rev-vdW-DF2 run on clean Si(111)-2×2 with adatoms, band of the antisymmetric deformation of SiH3 bonded to Si (4 modes per cell) at the reacting site after the step Si2H6(g) → SiH3* + SiH3* (at an adatom and the nearest rest atom (bare Si and bare Si)), slab model with a cell area of 1.5 nm² (remark: the product may have lower forms) finished: ω_harm (intensity-weighted mean) = 901 cm-1
r2SCAN+rVV10 run on α-cristobalite SiO2(101) slab bearing 4.9 single silanols (≡Si-OH) per square nanometer of surface, gain peak (mostly the symmetric C-H stretch of CH3 bonded to C) in the infrared difference spectrum (after less before, reacting groups only, field normal to the surface, 20 cm-1 line width) of the step O-H* + Mo(NtBu)2(NMe2)2 → O-Mo(NtBu)2(NMe2)* + HNMe2, slab model with a cell area of 1.6 nm² (remark: such values missed their lab check in r2SCAN+rVV10; the product may have lower forms) finished: band position (harmonic approximation) = 3016 cm-1